Calculated properties

formula & symmetry & functional & ΔH$_{f}$ [eV per atom] \\
\hline
MgCoP & P4/nmm & DFT-r2SCAN & -0.56 \\
CeEuV$_{2}$O$_{8}$ & I$\bar{4}$m2, tetragonal & DFT-r2SCAN & -3.16 \\
Zr$_{3}$In$_{2}$Al & P4/mmm, tetragonal & DFT-r2SCAN & -0.45 \\
VCrGa & I4mm & DFT-r2SCAN & -0.21 \\